AlVO₃ (aluminum vanadium oxide) (space group R3c) (temperature: 600) was studied in Boltzmann equation in the hybrid HSE06, where its mean relative phonon linewidth at 600 K (BTE, HSE06) equals 2.86 % and its relative weight of the Wigner coherence term in κ_lat at 600 K (BTE with the HSE06 hybrid functional) equals 12.47 %.
MgCd2ZnSb4 (space group Pc) was studied in r2SCAN meta-GGA, where its density ρ equals 5.96 g/cm^3, its energy relative to the most stable decomposition products equals 30 meV per atom and its cohesion energy equals 2.09 eV atom⁻¹.
AlSi₃C₃N (space group R3m) was studied in r2SCAN+rVV10, where its compression modulus equals 223 GPa.
Ti₄NbN₅ (titanium niobium nitride) (space group I4/m) (spin-orbit: if heavy) was studied in isotropic Eliashberg theory in r2SCAN, where its superconducting critical temperature T_c from the isotropic Eliashberg equations equals 13.7 K.
Within r2SCAN meta-GGA, W₂RuB₆ (tungsten ruthenium boride) (space group Cmcm) is found to have a magnetic moment of 0.0 μB/atom.
Within r2SCAN meta-GGA, intermetallic Ca₂Cu₉Zn₈ (space group R3̄m) (spin-orbit: if heavy) is found to have an electrical resistivity due to phonon scattering at 300 K in the direction of highest conductivity (r²SCAN plus any spin-orbit coupling correction) of 15.56 uOhm cm, a resistivity anisotropy ρ_max/ρ_min (r2SCAN, with any spin-orbit correction) of 1.10, a phonon-limited resistivity at 77 K from the Ziman formula (r2SCAN, including any spin-orbit correction) of 2.88 uOhm cm, a r2SCAN phonon-limited temperature coefficient of resistivity α at 300 K with any correction for spin-orbit coupling of 0.355 % per K, an electron transport relaxation time τ_tr at 300 K (Drude model, r2SCAN, incl. any SOC correction) of 11.3 fs and a plasma energy ħω_p calculated with r2SCAN, including any SOC shift of 5.12 eV.
Within r2SCAN0, of the electrons alone, at long wavelengths, PrSrIO₆ (space group P3̄1c) is found to have a birefringence Δn of 0.143 and a refr. index of 1.738.
ZnPt₃O₇ (zinc platinum oxide) (space group Pmn2₁) was studied in r2SCAN meta-GGA, where its calculated smallest valence-to-conduction band separation at the same k-point equals 1.44 eV.
ZnAlAsSe (space group P3m1) was studied in HSE06 with spin-orbit coupling where it matters, at 300 K, where its electron density-of-states effective mass (HSE06) equals 0.16 m_e.
Rh₆VO₂₄P₅ (space group Imm2) was studied in r2SCAN meta-GGA, where its density ρ equals 4.46 g/cm^3, its energy relative to the most stable decomposition products equals 7 meV per atom and its cohesion energy equals 5.14 eV atom⁻¹.
TlBaLaSc2Se2S4 (space group Cc) was studied in r2SCAN meta-GGA, where its atomic volume equals 26 Å³ per atom.
Within GW (G₀W₀@HSE06), Sb₃Se₂ (space group C2/m) (start: HSE06) is found to have a calculated bandgap energy of 0.5 eV.
Within r2SCAN+rVV10, Cs₂SnP₂ (cesium tin phosphide) (space group Ibam) is found to have an E_form of -0.5 eV atom⁻¹.
Within r2SCAN meta-GGA, intermetallic TmPd₂Sn(110) surface (space group Fm3̄m) is found to have a surface energy σ of 1.1 J/m².
Within r2SCAN meta-GGA, Si₂O₃ (space group R3̄c) is found to have a calculated bandgap energy of 4.8 eV.
Within HSE06 hybrid DFT, RaN₃F (space group P4/nmm) is found to have an ε_∞ of 2.64, a lowest optical phonon frequency ω_opt(Γ) of 49 1/cm and a maximum phonon frequency ω_max at Γ (with NAC) of 2306 1/cm.